otherwise H-passivated (111) surface of Si, band of the antisymmetric deformation of SiH3 bonded to Si (2 modes per cell) at the reacting site after the step SiH4(g) → SiH3* + H* (at two neighbouring top atoms (bare Si and bare Si)), supercell cross-section 1.2 nm²
functional: r²SCAN+rVV10
remark: not checked against measurements; this method's intensities are noisy on Si and Ge, and weak ones by twofold or more; the product may have lower forms
integrated IR absorption intensity per cell, polarised along the surface normal: 0.1 km/mol

alpha-quartz silicon dioxide [P3$_{2}$21, #154], Ag on the Si site, spin-1/2 center with charge 0 and roughly C2 symmetry
functional: PBEsol on HSE06 geometries
remark: HSE06, which gave the structure, may spread the hole too far
total silver spin population: 0.23 electrons
total oxygen spin population: 0.76 electrons
total silicon spin population: 0.01 electrons